Calculated properties

gallium orthotantalate [Cmmm], under uniaxial strain of +2% in the [010] direction by vdW-DF2 => volume 12.0 Å³/atom